First-principles data

amorphous InGaZnO4 of low density (5.53 g/cm³), In atom (with a share of the trapped electrons; neighbours O at 2.06 and 2.14 Å; nearest metal Zn at 2.56 Å; 2.48 Å from the defect) at an O vacancy holding one H (charge -1; as H on metal; the missing O was bonded to 2 In and 1 Ga; nearest metals Ga at 2.0 Å, In at 2.6 Å, In at 2.9 Å, Ga at 2.9 Å and Zn at 3.3 Å); HSE06 ΔSCF on r2SCAN geometries (remark: not checked against measurements; a learned potential made the glass; metals trap two of the electrons, and in HSE06 such forms are almost never as stable as charge +1; without the cell's charged background, about 0.2 eV higher per unit of positive charge); core-level In 3d binding-energy shift (relative to its element's mean in the defect-free film): -0.28 eV